1. WVN₂ (P4/mmm): MACE-MPA-0 (machine-learned potential) elastic constant C11 417.7 GPa, elastic constant C12 441.7 GPa, elastic constant C13 153.9 GPa, elastic constant C33 618.1 GPa, elastic constant C44 10.72 GPa
2. Ag₃CuCl₄ (R3̄m): PET-OMAD-S (machine-learned potential) elastic constant C11 25.00 GPa, elastic constant C12 90.34 GPa, elastic constant C13 55.64 GPa, elastic constant C33 76.72 GPa, elastic constant C44 11.67 GPa